Computed values

## Ru2Al3 (space group I4/mmm, no. 139), isolated 0.71 nm thick (001) slab, 5 atomic layers, both faces Al-terminated and cut 1.26 Å above the next Ru layer, 300 K, current along [110]
RPBE on rescaled r²SCAN geometries results
remark: not checked against measurements
ballistic conductance per width G/W at -0.2 eV relative to the Fermi level: 5.46 G₀/nm
ballistic conductance per width G/W at -0.1 eV relative to the Fermi level: 4.64 G₀/nm
ballistic conductance per width G/W at +0.1 eV relative to the Fermi level: 3.94 G₀/nm
ballistic conductance per width G/W at +0.2 eV relative to the Fermi level: 3.68 G₀/nm

## alpha-alumina (space group R-3c, no. 167), Os(Al) center, charge +3, spin 1, about C1 symmetry, nucleus: O with 3 Al at 1.92 to 2.13 Å and 1 Os at 1.96 Å, 1.96 Å from the atom with the most spin
r²SCAN on HSE06 geometries results
remark: in a test radical the isotropic part was over 25% off the all-electron value
¹⁷O A_iso: -6.53 MHz
anisotropic ¹⁷O hyperfine coupling constant b (A∥ = a + 2b): 3.82 MHz

## ferroelectric Pca2_1 Hf0.5Zr0.5O2(001) film sandwiched between Ti-terminated TiN(111) electrodes under short-circuit conditions, 8 cation planes thick, ordered alloy, rock-salt TiN strained to fit the film, single domain, polarization counted from cubic fluorite, with Ga in place of all the outermost cations and 1/2 O removed for each outermost cation at its top interface
RPBE on r²SCAN+rVV10 geometries results
remark: not checked against measurements; an interface reacted; such voltages were far off in lab checks, mostly with the wrong sign
built-in bias V_bi (TE minus BE electron barrier, D = 0): 1.30 V

## aqueous reaction GeF3-OSi(OH)3 + HCl (Ge–O cleavage, Ge silicate cluster model), 3 further explicit waters, etchant at 1 mol/L, its parts already together, an alternative to the lowest path found, associative path
ωB97M-V/C-PCM//B3LYP-D4 results
remark: this method missed its lab check; rough, as a constrained structure stands in for a saddle
activation free energy at 25 °C (largest rise from the reactants or any earlier minimum): 33.1 kJ mol⁻¹

## 4H-silicon carbide (space group P63mc, no. 186), antisite C on the Si sublattice paired with a vanadium substitutional on Si, 4H polytype, charge +1, on the Si site with 4 C at 1.88 to 1.89 Å and the Si site with 4 C at 1.89 to 1.90 Å, atom: Si with 4 C at 1.87 to 1.92 Å, 3.0 Å from the defect
r²SCAN results
ground-state q_Bader(Si): 2.70 e
Δq_Bader(Si) relative to the pristine bulk: -0.04 e

## β-Si3N4(0001) with 6.0 NH2/nm² and 6.0 NH/nm², band of the symmetric Si-N stretch of NH bonded to two Si (mixed with the rock of CH3 bonded to Si; symmetric Si-C stretch of CH3 bonded to Si; one mode per cell) at the reacting site after the step N-H* + SiMe3Cl → N-SiMe2Cl* + CH4, 1.5 nm² cell
r²SCAN+rVV10 results
remark: not checked against measurements; the product may have lower forms; less sure, as it couples to atoms that were held
out-of-plane IR intensity per cell: 5.1 km/mol

## gaseous POBr2, name: dibromooxophosphorus
binary-encounter-Bethe (BEB) theory on G0W0 levels//ωB97X-D3(BJ) results
remark: not checked against measurements
total electron-impact ionization cross section at 70 eV: 12.5 Å²
total electron-impact ionization cross section at 100 eV: 12.0 Å²
total electron-impact ionization cross section at 200 eV: 9.28 Å²
total electron-impact ionization cross section at 500 eV: 5.33 Å²
total electron-impact ionization cross section at 1000 eV: 3.20 Å²

## wurtzite GaN (space group P63mc), Fe on Ga's site next to Li on Ga's site, charge +1, spin 3, about Cs symmetry, nucleus: Ga with 4 N at 1.93 to 1.96 Å, 3.2 Å from the atom with the most spin, mean of 2 alike, the higher in isotropic coupling's size of 2 such
HSE06 results
remark: may be spin-contaminated; the isotropic part lacks core polarization
Fermi contact term for ⁶⁹Ga: 14.0 MHz
dipolar hyperfine coupling T(⁶⁹Ga) (A∥ = A_iso + 2T): 1.44 MHz

## AlCl3 adsorbed on Al-terminated Al3Ti(110) precovered with 15.0 F per nm², 1.4 nm² cell
rev-vdW-DF2 results
remark: the surface itself rearranges; the layer rearranges into a lower form than its reference; an adsorbed state may be short-lived; may include a further rebuilding of the surface
net adsorbate charge (Bader partitioning of the electron density): 0.02 e
work-function difference between the surface with and without the adsorbate: 1.17 eV
harmonic ν_max of the adsorbate: 554 cm^-1

## reaction Mo((CH3)3CN)2(N(CH3)2)2* → Mo((CH3)3CN)2(N(CH3)2)* + N(CH3)2* on Si-terminated tetragonal MoSi2(112) precovered with 4.8 H per nm², 1.65 nm² cell
harmonic transition-state theory on rev-vdW-DF2 results
remark: this method missed its lab check on clean surfaces' barriers; may be too fast, as any rise to the separated fragments isn't counted
lg(k_fwd/s⁻¹) at 200 °C: 10.2
lg(k_fwd/s⁻¹) at 300 °C: 10.8
lg(k_fwd/s⁻¹) at 400 °C: 11.2
log10 of the reactive sticking probability at 300 °C, assuming no blocking by the layer: 0.0

## In substituting for P near the interface between Al2O3 and In-terminated InP(001), 1.1 Å into the InP from interface 2, the lower cation-terminated (001) face of InP against Al2O3, at a site bonded to 4 In
HSE06 results
remark: one site in one model; a metastable level; includes a wider rearrangement of the stack; this method missed its lab check
E_t − E_v (+1/0), InP: 0.80 eV
conduction band minimum of InP minus the (+1/0) charge transition level: 0.52 eV
(+1/0) charge transition level above the VBM of amorphous Al2O3: 2.10 eV
trap depth below the conduction band of amorphous Al2O3, +1/0 transition: 3.33 eV

## MgZnO2 (Pmc21) with In on 3.12% of the Zn sites (6.6×10²⁰ cm⁻³), ordered alloy, periodic array of neutral dopants, at the undoped r2SCAN lattice, no spin-orbit coupling
TASK on r²SCAN geometries results
remark: the same calculation in HSE06 missed its lab check
rigid-band blue shift of the absorption edge of the undoped host at the same electron density: 0.695 eV
optical effective mass of the undoped host in the rigid-band approximation at the same electron concentration: 0.459 m₀
ħω_p (unscreened, undoped host in the RBA, equal electron density): 1.41 eV

## OH⁻-induced rupture of the Si–Si bond in the model SiGe cluster Si(OH)3-Si(SiH3)2GeH3 in water, 3 further explicit waters, etchant at 1 mol/L, associative path
LC-ωPBE-D3(BJ)/SMD//B3LYP-D4 results
remark: this method missed its lab check
Gibbs free energy of the reactant complex relative to the separated reactants at 25 °C: -15.7 kJ mol⁻¹
ΔG_TS1 referenced to the separate reactants (Si–O bond making and H transfer, T = 25 °C): 41.1 kJ mol⁻¹
relative Gibbs energy of intermediate 1 (adduct, 25 °C, separated reactants = 0): 11.1 kJ mol⁻¹
Gibbs free energy change at 25 °C from the separated reactants to the second intermediate, with the bond broken and a new group bonded to the central atom: -35.3 kJ mol⁻¹
Gibbs energy ΔG of transition state 3 (hydrogen transfer step) with respect to infinitely separated reactants at 25 °C: -20.3 kJ mol⁻¹
Gibbs energy ΔG of the post-reactive complex relative to the reactants at infinite separation (25 °C): -91.7 kJ mol⁻¹

## ZnO:Ti (P6_3mc, N_Ti = 5.9×10²⁰ cm⁻³, substitutional on 1.39% of the Zn sublattice), periodic array of neutral dopants, at the undoped r2SCAN lattice, no spin-orbit coupling
TASK on r²SCAN geometries results
remark: the same calculation in HSE06 missed its lab check
computed change in E_g on adding as many electrons to the undoped host in jellium: -0.061 eV
absorption-edge upshift ΔE (undoped host + jellium, same electron concentration n): 1.230 eV
optical mass m_opt with the donors replaced by host atoms and jellium at the same free-electron count: 0.458 m₀
Drude plasma frequency of the pristine host with the same electron concentration and a uniform compensating background: 1.88 eV

## clean AlN(10-10) surface, etch step CH2F2(g) → CH2 (on 1 N) + 2 F (each on 1 Al), with the surface's Al-N formed, and Al-N parted (CH2F2 breaking its C-F bond), 0.93 nm² cell
HSE06-D3(BJ)//r²SCAN+rVV10 results
remark: not checked against measurements; crowded by its periodic images
E_a (from the adsorbed state): 1.06 eV
barrier height relative to the separated reactants: 0.19 eV
back-reaction barrier: 5.67 eV

## amorphous InGaZnO_x (In/Ga/Zn molar ratio 1/4/1), Ga atom (bonded to 5 O at 1.88 to 1.98 Å), defect-free, quenched sample 4
r²SCAN with semicore states results
remark: such values missed their lab check; a learned potential made the glass; the sign means little, as η is near 1
⁷¹Ga QCC (C_Q): -16.3 MHz

## reaction intermediate of RuCl4 + AlI3 → RuCl3I + AlClI2 (ligand exchange, gas phase), singlet, with both the old and the new bonds
ωB97X-D3(BJ) results
remark: spin-contaminated
scissile Ru–Cl bond distance: 2.52 Å
Mayer bond order of the Ru–Cl bond broken in the reaction: 0.48
scissile Al–I bond distance: 2.66 Å
Mayer bond order of the Al–I bond broken in the reaction: 0.55
r_Ru–I (bond formed during the reaction): 2.51 Å
ruthenium-iodine bond order from Mayer analysis for the bond that the reaction forms: 1.02

## an adlayer of atomic Zr on Al-terminated D023-ZrAl3(110), 1.47 nm² cell
optB88-vdW//rev-vdW-DF2 results
remark: not checked against measurements
E_form per adsorbate (mean, 0.7 nm⁻², μ_Zr = bulk Zr): 0.56 eV
E_form per adsorbate (mean, 9.5 nm⁻², μ_Zr = bulk Zr): 0.15 eV
E_form per adsorbate (mean, 10.9 nm⁻², μ_Zr = bulk Zr): 0.13 eV
E_form per adsorbate (mean, 13.6 nm⁻², μ_Zr = bulk Zr): 0.14 eV
E_form per adsorbate (mean, 16.3 nm⁻², μ_Zr = bulk Zr): 0.21 eV

## subsurface interstitial O under the Al-terminated NiAl(100) surface, the most weakly bound atom of an adsorbed layer of 4.5 O atoms/nm² (3 per cell), with the others left on the surface, most stable site up to 2.15 Å deep
rev-vdW-DF2 results
remark: the layer reconstructs the surface, and other reconstructions may be lower; a host atom moved far off its site
wavenumber ν̃ of the lowest of three localised oxygen vibrations in a static lattice: 205 cm^-1
vibrational wavenumber of O in the frozen host (intermediate mode of three): 396 cm^-1
highest of the three O normal-mode frequencies in a rigid host: 439 cm^-1

## aqueous conversion of [SiO2(C6H5O3)(OH)]²⁻ (tetrahedral, singlet, ligand bound by 1 phenolic O) to [Si(C6H5O3)(OH)5]²⁻ (octahedral, singlet, ligand bound by 1 phenolic O), balanced by liquid water; ligand, in any protonation state: maltolate
PBE0-D3(BJ)/SMD//B3LYP-D4 with no outer waters results
remark: not checked against measurements
standard free energy change ΔG° at 25 °C: 28.7 kJ mol⁻¹

## amorphous In-Zn-O with In:Zn = 1:1, O atom (neighbours Zn at 1.99 Å (which has 4 O), Zn at 1.99 Å (4 O), In at 2.16 Å (5 O), In at 2.17 Å (6 O)), defect-free, quenched sample 6, 1 eV broadening, energy scale calibrated to ZnO's measured peak
LAK with a full core hole on r²SCAN geometries results
remark: not checked against measurements; a learned potential made the glass
O K-edge XAS peak cross-section (1st of 3 peaks): 0.95 Mb
oxygen K-edge photoabsorption cross section at peak 2 of 3: 0.77 Mb
maximum cross-section of the 3rd of 3 peaks in the O K-edge absorption spectrum: 0.57 Mb

## SiH3SiH2 adsorbed on Si-terminated CoSi2(111) precovered with 3.4 (EtCp) per nm², 1.49 nm² cell
rev-vdW-DF2 results
remark: the layer has a lower arrangement that the search missed
net adsorbate charge (Bader partitioning of the electron density): -0.30 e
work-function difference between the surface with and without the adsorbate: 0.13 eV
harmonic ν_max of the adsorbate: 2150 cm^-1

## Ge-doped BP (F-43m, 6.25% of P sites substituted, 2.7×10²¹ cm⁻³), periodic array of neutral dopants, at the undoped r2SCAN lattice, no spin-orbit coupling
LAK on r²SCAN geometries results
remark: not checked against measurements
folding-corrected band slope dE/dk at the Fermi surface relative to the undoped band's: 0.97
spectral weight of the unfolded band at the Fermi surface: 74 %
site-projected band weight on Ge (Fermi surface): 12 %
projected weight of the undoped band on the atom to be replaced, at the Fermi surface: 3.6 %

## gas-phase reaction BBr2OH + H2O → BBr(OH)2 + HBr
PBE0-D3(BJ)//ωB97X-D3(BJ) results
ΔH_r(T = 298 K): -60.2 kJ mol⁻¹